Calculated properties

| crystal | symmetry | case | functional | result |
|---|---|---|---|---|
| CsCd4Bi3 | P4/mmm | - | r²SCAN | min. optical phonon freq. at Γ (imag. as negative) -32.58 cm-1 |
| Sr2AuAs | Fm-3m | on the lattice of Ba2AuAs | LDA | min. optical phonon freq. at Γ (imag. as negative) 42.72 cm-1 |
| NaAgHgGeSSe3 | P1, #1 | -2% biaxial strain in the (010) plane | PBEsol | min. optical phonon freq. at Γ (imag. as negative) 26.30 cm-1 |
| BaCaCu2P2 | P-3m1 | - | PBEsol | min. optical phonon freq. at Γ (imag. as negative) 92.73 cm-1 |
| BaSr2CaSe4 | Cmmm, #65 | +1.5% biaxial strain in the (010) plane | r²SCAN | min. optical phonon freq. at Γ (imag. as negative) 64.85 cm-1; mean clamped-ion dielectric constant 4.793; direction-averaged n(0) 2.189 |
| MoPd3 | R-3m, #166 | +4.5% shear strain between [1-100] and [11-20] | EAM (force field) | min. optical phonon freq. at Γ (imag. as negative) 51.24 cm-1 |
| MgZnPbSnSe4 | P2/m, #10 | - | SevenNet-l3i5 (machine-learned potential) | min. optical phonon freq. at Γ (imag. as negative) -47.50 cm-1 |
| Hf2N2Se | P63/mmc, #194 | - | PBEsol | min. optical phonon freq. at Γ (imag. as negative) 53.65 cm-1; average κL at 300 K 17.80 W/m·K; κL (⊥ c, 300 K) 21.90 W/m·K; c-axis component of the lattice thermal conductivity tensor at 300 K 9.610 W/m·K; Tr(κL)/3 at 300 K with zero isotopic mass variance 19.44 W/m·K |
| AlB2-type VB2 | P6/mmm, #191 | - | r²SCAN | min. optical phonon freq. at Γ (imag. as negative) 480.1 cm-1 |
| TaWTi2S8 | P3m1 | - | rVV10 | min. optical phonon freq. at Γ (imag. as negative) 14.65 cm-1 |
| K2NaNbSe4 | I-42m, #121 | - | r²SCAN | min. optical phonon freq. at Γ (imag. as negative) 62.88 cm-1 |
| stannite Cu2ZnSiTe4 | I-42m, #121 | -1.5% uniaxial strain along [110] | PBEsol | min. optical phonon freq. at Γ (imag. as negative) 52.29 cm-1 |
| ZrPtGa5 | P4/mmm, #123 | - | PBEsol | min. optical phonon freq. at Γ (imag. as negative) 80.26 cm-1; basal-plane resistivity due to electron-phonon scattering at 300 K 48.92 uOhm cm; e-ph resistivity at 300 K (I ∥ c) 88.36 uOhm cm; dimensionless electron–phonon coupling λel-ph 1.569; electron MFP at 300 K 2.405 nm |
| In2Au4SbBi | Fmmm, #69 | - | PBEsol | min. optical phonon freq. at Γ (imag. as negative) 20.75 cm-1 |
| Co2InGe2 | P-3m1, #164 | - | PBEsol | min. optical phonon freq. at Γ (imag. as negative) 91.99 cm-1 |
| Tl2ICl | Amm2 | - | LDA | min. optical phonon freq. at Γ (imag. as negative) 17.70 cm-1 |